Computed values

Calculations on the NbOI2-type phase of monolayer NbOI2 (at +4% strain along the halogen-bridged axis with the other axis held, in a form with no polar shift, on the polar form's lattice) with DFT (PBEsol) (remark: not checked against measurements; it has no polar well) yield an energy relative to the polar form of 0.03 meV per 8-atom cell.
Calculations on an NbOI2-type monolayer of TiOF2 (in a form with no polar shift, on its own relaxed lattice) with DFT-LDA (remark: not checked against measurements; the polar form is unstable) yield an energy relative to the polar form of 69.07 meV per 8-atom cell.
With HSE06 on r2SCAN+rVV10 geometries, we obtain for 1L-TiOBr2 in the NbOI2-type phase (with no polar displacement, on the polar form's lattice) (remark: not checked against measurements) an energy relative to the polar form of 304.51 meV per 8-atom cell.
With DFT-LDA, we obtain for 1L-HfOI2 in the NbOI2-type phase (undistorted form, lattice and atoms fully relaxed) (remark: not checked against measurements; it has no polar well) an energy relative to the polar form of 0.0 meV per 8-atom cell.